{"formula": "YPtGa intermetallic", "sg": "Pnma, #62", "xc": "r²SCAN", "formation energy [eV per atom]": -1.21}
{"formula": "lutetium cobalt germanide LuCoGe", "sg": "Pnma, #62", "xc": "r²SCAN", "bulk modulus [GPa]": 108}
{"formula": "La3O3Se", "sg": "R-3", "xc": "r²SCAN", "bulk modulus [GPa]": 84}
{"formula": "Al2SbAs", "sg": "I-42d", "xc": "HSEsol", "static dielectric constant": 10.9}
{"formula": "calcium zinc fluoride CaZnF4", "sg": "I4_1/a, #88", "xc": "PBEsol", "bulk modulus [GPa]": 74}
{"formula": "zirconium aluminum carbide ZrAl3C3", "sg": "P6_3/mmc, #194", "xc": "r²SCAN", "volume [Å³ per atom]": 11.7}
{"formula": "Zr3Tc2In", "sg": "P4/mmm", "xc": "r²SCAN", "bulk modulus [GPa]": 140}
{"formula": "magnesium vanadium oxide Mg2V3O8", "sg": "C2/m, #12", "xc": "r2SCAN+U with the gap of HSE06, with independent particles", "film's extinction coefficient k at 193 nm": 0.85, "film's refractive index n at 193 nm": 2.14}